{"formula": "ordered Ga0.5In0.5N", "sg": "R-3m, no. 166", "case": "Si_In defect, sublattice concentration 1/7", "xc": "PBE", "remark": "doubtful", "substitution energy E_sub [eV]": -1.61}
{"formula": "BiSbS2I2", "sg": "Pmc2_1, no. 26", "case": "Ge_Bi defect, sublattice concentration 1/4", "xc": "PET-OMat-S+D3(BJ) (machine-learned potential)", "substitution energy E_sub [eV]": 0.64}
{"formula": "Ta4C3", "sg": "R3m, no. 160", "case": "Cl_C defect (site 1 of 3), sublattice concentration 1/12", "xc": "LDA", "remark": "doubtful: it includes the strain energy of another functional's geometry", "substitution energy E_sub [eV]": 3.66}
{"formula": "ScIn2GaO6", "sg": "R3, no. 146", "case": "Pb_Ga defect, sublattice concentration 1/4", "xc": "MACE-MPA-0 (machine-learned potential)", "substitution energy E_sub [eV]": 2.88}
{"formula": "In3GaBr3", "sg": "Pm-3m", "case": "Sn substituting for Ga, 1 in 4", "xc": "SevenNet-0 (machine-learned potential)", "substitution energy E_sub [eV]": -0.45}
{"formula": "rock salt zirconium mononitride", "case": "Sc_Zr defect, sublattice concentration 1/16", "xc": "PBE", "substitution energy E_sub [eV]": -0.61}
{"formula": "zinc blende Si0.5Ge0.5", "case": "P_Ge defect, sublattice concentration 1/16", "xc": "PBEsol", "substitution energy E_sub [eV]": 0.35}
{"formula": "ditungsten boride", "sg": "I4/mcm, no. 140", "case": "Mo_W defect, sublattice concentration 1/16", "xc": "PBEsol", "substitution energy E_sub [eV]": -0.12}
{"formula": "TiGeSi", "sg": "F222, no. 22", "case": "Sn_Si defect, sublattice concentration 1/12", "xc": "LDA", "remark": "doubtful: it includes the strain energy of another functional's geometry", "substitution energy E_sub [eV]": 1.03}
{"formula": "GePtS2Se2", "case": "Sb_Se defect in a sheet, sublattice concentration 1/12", "xc": "PET-OMat-S (machine-learned potential)", "substitution energy E_sub [eV]": 0.92}
{"formula": "ordered GaP0.4As0.6", "sg": "Cm, no. 8", "case": "Si_Ga defect (site 1 of 5), sublattice concentration 1/15", "xc": "PET-OMat-S (machine-learned potential)", "substitution energy E_sub [eV]": 1.07}
{"formula": "Na2CaOF2", "sg": "P4/mmm, no. 123", "case": "Ag_Na defect, sublattice concentration 1/8", "xc": "PBE", "substitution energy E_sub [eV]": 2.10}
{"formula": "ordered Si2.5Ge1.5C", "sg": "C2, no. 5", "case": "P_Ge defect (site 1 of 2), sublattice concentration 1/9", "xc": "RPBE", "remark": "doubtful: it includes the strain energy of another functional's geometry", "substitution energy E_sub [eV]": 0.63}
{"formula": "rubidium arsenide", "sg": "P6_3/mmc, no. 194", "case": "S_As defect, sublattice concentration 1/6", "xc": "PBEsol", "remark": "doubtful: it includes the strain energy of another functional's geometry", "substitution energy E_sub [eV]": -1.43}
{"formula": "β-tin silicon", "case": "Ga_Si defect, sublattice concentration 1/32", "xc": "SevenNet-l3i5 (machine-learned potential)", "substitution energy E_sub [eV]": 0.10}
{"formula": "ordered SnS1.25Se0.75", "sg": "P1, no. 1", "case": "Sb_Se defect (site 1 of 3), sublattice concentration 1/6", "xc": "PBE+D3", "remark": "doubtful: it includes the strain energy of another functional's geometry", "substitution energy E_sub [eV]": 1.34}